Calculated properties

formula & system & functional & result \\
\hline
first transition state in the aqueous cleavage of the Si-Si bond of Si(OH)F-Si on an edge of a ten-atom cage cut from silicon and capped with H, as on a (100) face (a cluster model of silicon) by F⁻ with NH4⁺ & 3 further explicit waters, etchant at 1 mol/L, its parts already together, associative path; at this point: Si-F forms & B3LYP-D4/C-PCM & Si–Si(leaving group) distance 2.351 Å; magnitude of the imaginary vibrational frequency 79 cm⁻¹; forming Si–F bond distance 2.239 Å; angle between the forming bond and the leaving-group bond 86 degrees \\
the third transition state in the aqueous cleavage of the Si-Si bond of SiH2(OH)-SiH3 (a cluster model of silicon) by OH⁻ with N(CH3)4⁺ & 3 further explicit waters, etchant at 1 mol/L, its parts already together, associative path; at this point: H transfer & B3LYP-D4/C-PCM & Si–Si(leaving group) distance 4.120 Å; magnitude of the imaginary vibrational frequency 1050 cm⁻¹ \\
second transition state in the aqueous cleavage of the Si-Si bond of SiF3-SiH2BH3⁻ (a cluster model of boron-doped silicon) by water & 3 further explicit waters, in pure water, associative path; at this point: Si-Si breaks and H transfer & B3LYP-D4/C-PCM & Si–Si(leaving group) distance 2.492 Å; magnitude of the imaginary vibrational frequency 1380 cm⁻¹ \\